Computed values

orthorhombic CuSrO2, O 1s level
functional: DFT-HSE06
core-electron binding energy (CEBE) measured from the VB top: 527.08 eV

scheelite-type hafnium germanate, Ge 3d level, reference: germanium, in space group 227
functional: DFT-r2SCAN
core-electron binding energy (CEBE) measured from the VB top: 28.75 eV
shift in binding energy: -0.61 eV
initial-state contribution to the core-level shift: -1.62 eV
core-level shift due to final-state effects: 1.00 eV

Ta2O5 (tantala) (space group #12), Ta 4f7/2 level
functional: DFT-HSE06
core-electron binding energy (CEBE) measured from the VB top: 23.13 eV

HfZrO4 (HZO) (space group #4), O 1s level, reference: IrO2, in space group 136
functional: DFT-r2SCAN
core-electron binding energy (CEBE) measured from the VB top: 527.95 eV
shift in binding energy: -2.05 eV
initial-state contribution to the core-level shift: -3.61 eV
core-level shift due to final-state effects: 1.56 eV

skippenite (Bi2TeSe2) (space group R-3m), Bi 4f7/2 core level
functional: DFT-HSE06
core-electron binding energy (CEBE) measured from the VB top: 156.08 eV

Au2S (aurous sulfide) (space group #224), Au 4f level, reference: gold, in space group 225
functional: DFT-r2SCAN
core-electron binding energy (CEBE) measured from the VB top: 83.28 eV
shift in binding energy: -0.72 eV
initial-state contribution to the core-level shift: -1.62 eV
core-level shift due to final-state effects: 0.91 eV

Ru2SeS3 (space group #4), Ru 3d level, reference: ruthenium, in space group 194
functional: DFT-r2SCAN
core-electron binding energy (CEBE) measured from the VB top: 279.29 eV
shift in binding energy: -0.71 eV
initial-state contribution to the core-level shift: -1.36 eV
core-level shift due to final-state effects: 0.66 eV

Nb7TaLi8O24 (space group #146), Ta 4f level, reference: tantalum, in space group 229
functional: DFT-r2SCAN
core-electron binding energy (CEBE) measured from the VB top: 23.08 eV
shift in binding energy: 1.48 eV
initial-state contribution to the core-level shift: -0.37 eV
core-level shift due to final-state effects: 1.85 eV

SnCaBa (space group #62), Ba 3d5/2 level
functional: DFT-HSE06
core-electron binding energy (CEBE) measured from the VB top: 776.07 eV

cubic cadmium sulphide (space group #216), Cd 3d5/2 level
functional: DFT-HSE06
core-electron binding energy (CEBE) measured from the VB top: 401.42 eV

X1-lanthanum oxyorthosilicate, Si 2p level, reference: silicon, in space group 227
functional: DFT-r2SCAN
core-electron binding energy (CEBE) measured from the VB top: 98.90 eV
shift in binding energy: 0.11 eV
initial-state contribution to the core-level shift: -1.86 eV
core-level shift due to final-state effects: 1.97 eV

LTO NiLa2O4, O 1s level
functional: DFT-HSE06
core-electron binding energy (CEBE) measured from the VB top: 527.30 eV

cubic lutetia, Lu 4d5/2 level
functional: DFT-HSE06
core-electron binding energy (CEBE) measured from the VB top: 187.59 eV

Bi2GeO5 (space group #36), Ge 3d level, reference: germanium, in space group 227
functional: DFT-r2SCAN
core-electron binding energy (CEBE) measured from the VB top: 28.94 eV
shift in binding energy: -0.42 eV
initial-state contribution to the core-level shift: -1.31 eV
core-level shift due to final-state effects: 0.89 eV

chalcopyrite zinc silicon arsenide (space group #122), Si 2p level, reference: silicon, in space group 227
functional: DFT-r2SCAN
core-electron binding energy (CEBE) measured from the VB top: 99.95 eV
shift in binding energy: 1.16 eV
initial-state contribution to the core-level shift: 1.20 eV
core-level shift due to final-state effects: -0.04 eV

Al7BN8 (space group #8), Al 2p3/2 level
functional: DFT-HSE06
core-electron binding energy (CEBE) measured from the VB top: 70.83 eV